Calculated properties

Within PBEsol ΔSCF on r2SCAN+rVV10 geometries, a surface Zn atom (bonded to 4 O; 1.3 Å below the adsorbate-free surface's top heavy atom) beside the adsorbed product of the step OH* + HCOOH → O2CH* + H2O on hydroxylated wz-ZnO(0001) (5.6 μ-OH nm⁻²) (at a coverage of 0.92/nm²) (remark: the slab has an unscreened polarization field; the slab's own field lowers the top's lines by roughly 0.2 eV against the substrate's; the product may have lower forms) is found to have a core-level Zn 2p3/2 binding-energy shift (relative to the substrate's own line) of 0.60 eV.